First-principles data

Crystal & Symmetry & Theory & Excess enthalpy over a mechanical mixture of I-42d AgGaS₂ and I-42d AgGaO₂ [meV/atom] \\
\hline
Ag₂Ga₂S₃O & C2 & r²SCAN & 27.37 \\